[MEAM (force field)] intermetallic Co5Pd in P-3m1, external pressure of 15 GPa: average volume per atom = 11.1 A^3/atom